Simulation summary

r2SCAN gives the 99Ru Mössbauer spectrum of monoclinic Nb4Ru [C2/m, #12] a Ru Mössbauer isomer shift with respect to ruthenium metal of 0.02 mm/s, a Ru Mössbauer quadrupole coupling constant e²qQ of -0.10 mm/s, a Vzz at the Ru nucleus of -1.34 ×10²¹ V/m² and an electric field gradient asymmetry η at the ruthenium nucleus of 0.60.
r2SCAN+rVV10 predicts that the 99Ru Mössbauer spectrum of trigonal Cl6RuTlZn [P312, #149] has a Ru Mössbauer isomer shift with respect to ruthenium metal of -0.64 mm/s, a Ru Mössbauer quadrupole coupling constant e²qQ of -1.38 mm/s, a Vzz at the Ru nucleus of -17.8 ×10²¹ V/m² and an electric field gradient asymmetry η at the ruthenium nucleus of 0.49.
r2SCAN predicts that the 99Ru Mössbauer spectrum of cubic CoRuSiTi [F-43m, #216] has a Ru Mössbauer isomer shift with respect to ruthenium metal of -0.18 mm/s, a Ru Mössbauer quadrupole coupling constant e²qQ of -0.03 mm/s, a Vzz at the Ru nucleus of -0.40 ×10²¹ V/m² and an electric field gradient asymmetry η at the ruthenium nucleus of 0.00.
r2SCAN gives the 99Ru Mössbauer spectrum of orthorhombic Ni6Pt5Ru [Immm, #71] a Ru Mössbauer isomer shift with respect to ruthenium metal of -0.23 mm/s, a Ru Mössbauer quadrupole coupling constant e²qQ of 0.16 mm/s, a Vzz at the Ru nucleus of 2.00 ×10²¹ V/m² and an electric field gradient asymmetry η at the ruthenium nucleus of 0.04.
r2SCAN gives the 99Ru Mössbauer spectrum of tetragonal AlPdRuSc [P4mm, #99] a Ru Mössbauer isomer shift with respect to ruthenium metal of -0.31 mm/s, a Ru Mössbauer quadrupole coupling constant e²qQ of 0.21 mm/s, a Vzz at the Ru nucleus of 2.68 ×10²¹ V/m² and an electric field gradient asymmetry η at the ruthenium nucleus of 0.00.
r2SCAN gives the 99Ru Mössbauer spectrum of SrCoRuP2 [I-4m2] a Ru Mössbauer isomer shift with respect to ruthenium metal of -0.25 mm/s, a Ru Mössbauer quadrupole coupling constant e²qQ of 0.20 mm/s, a Vzz at the Ru nucleus of 2.59 ×10²¹ V/m² and an electric field gradient asymmetry η at the ruthenium nucleus of 0.00.
r2SCAN predicts that the 99Ru Mössbauer spectrum of tetragonal MnRu2Zr3 [P4/mmm, #123] has a Ru Mössbauer isomer shift with respect to ruthenium metal of -0.03 mm/s, a Ru Mössbauer quadrupole coupling constant e²qQ of 0.04 mm/s, a Vzz at the Ru nucleus of 0.56 ×10²¹ V/m² and an electric field gradient asymmetry η at the ruthenium nucleus of 0.00.
r2SCAN gives the 99Ru Mössbauer spectrum of tetragonal RhRu2Zr3 [P4/mmm, #123] a Ru Mössbauer isomer shift with respect to ruthenium metal of -0.06 mm/s and a Ru Mössbauer quadrupole coupling constant e²qQ of 0.02 mm/s.
r2SCAN predicts that the 99Ru Mössbauer spectrum of orthorhombic Rh2RuSc3Si3 [Amm2, #38] has a Ru Mössbauer isomer shift with respect to ruthenium metal of -0.25 mm/s, a Ru Mössbauer quadrupole coupling constant e²qQ of 0.63 mm/s, a Vzz at the Ru nucleus of 8.19 ×10²¹ V/m² and an electric field gradient asymmetry η at the ruthenium nucleus of 0.14.
r2SCAN predicts that the 99Ru Mössbauer spectrum of tetragonal B2LaRu2 [I4/mmm, #139] has a Ru Mössbauer isomer shift with respect to ruthenium metal of -0.10 mm/s, a Ru Mössbauer quadrupole coupling constant e²qQ of 1.22 mm/s, a Vzz at the Ru nucleus of 15.7 ×10²¹ V/m² and an electric field gradient asymmetry η at the ruthenium nucleus of 0.00.
r2SCAN gives the 99Ru Mössbauer spectrum of Pu2Ru2CP2 [C2/m] a Ru Mössbauer isomer shift with respect to ruthenium metal of -0.16 mm/s, a Ru Mössbauer quadrupole coupling constant e²qQ of -0.10 mm/s, a Vzz at the Ru nucleus of -1.31 ×10²¹ V/m² and an electric field gradient asymmetry η at the ruthenium nucleus of 0.38.
r2SCAN predicts that the 99Ru Mössbauer spectrum of orthorhombic RuY3Zn2 [Cmmm, #65] has a Ru Mössbauer isomer shift with respect to ruthenium metal of -0.02 mm/s, a Ru Mössbauer quadrupole coupling constant e²qQ of -0.06 mm/s, a Vzz at the Ru nucleus of -0.76 ×10²¹ V/m² and an electric field gradient asymmetry η at the ruthenium nucleus of 0.03.
r2SCAN predicts that the 99Ru Mössbauer spectrum of orthorhombic AgLa2Mg4Ru [Amm2, #38] has a Ru Mössbauer isomer shift with respect to ruthenium metal of -0.35 mm/s, a Ru Mössbauer quadrupole coupling constant e²qQ of 1.03 mm/s, a Vzz at the Ru nucleus of 13.3 ×10²¹ V/m² and an electric field gradient asymmetry η at the ruthenium nucleus of 0.55.
r2SCAN predicts that the 99Ru Mössbauer spectrum of orthorhombic In2RuY [Cmcm, #63] has a Ru Mössbauer isomer shift with respect to ruthenium metal of -0.36 mm/s, a Ru Mössbauer quadrupole coupling constant e²qQ of -0.55 mm/s, a Vzz at the Ru nucleus of -7.10 ×10²¹ V/m² and an electric field gradient asymmetry η at the ruthenium nucleus of 0.54.
r2SCAN gives the 99Ru Mössbauer spectrum of SnRuSe [P21/c] a Ru Mössbauer isomer shift with respect to ruthenium metal of -0.49 mm/s, a Ru Mössbauer quadrupole coupling constant e²qQ of 0.31 mm/s, a Vzz at the Ru nucleus of 4.06 ×10²¹ V/m² and an electric field gradient asymmetry η at the ruthenium nucleus of 0.49.
r2SCAN+rVV10 gives the 99Ru Mössbauer spectrum of monoclinic Cl6RuTl [C2/c, #15] a Ru Mössbauer isomer shift with respect to ruthenium metal of -0.21 mm/s, a Ru Mössbauer quadrupole coupling constant e²qQ of -0.26 mm/s, a Vzz at the Ru nucleus of -3.42 ×10²¹ V/m² and an electric field gradient asymmetry η at the ruthenium nucleus of 0.30.